Calculated properties

the study of adsorption in HSE06+D4 (starting from r²SCAN's structures) predicts that the (100) surface of cubic NiPS (#198) has a Cl* adsorption energy ΔE_ads (hybrid DFT, HSE06+D4) of -0.79 eV, an OH adsorption energy (HSE06+D4) of -0.67 eV and a HSE06+D4 adsorption energy difference ΔE_Cl* − ΔE_OH* of -0.12 eV.